Calculated properties

We ran r2SCAN+rVV10 on CoRu2S6 (No. 193) and found that its ΔH_f is -0.35 eV per atom.
We ran DFT-r2SCAN on TiW (Pm-3m) and found that its ΔH_f is 0.14 eV per atom.
We ran DFT-r2SCAN on Mn5Pd4Ga3 (No. 123) and found that its ΔH_f is -0.43 eV per atom.
When CaMoO3 (Pnma) is calculated with DFT-HSE06, the ΔH_f is -2.43 eV per atom. As measured, CaMoO3 (Pnma) has a formation enthalpy of -1238 kJ/mol.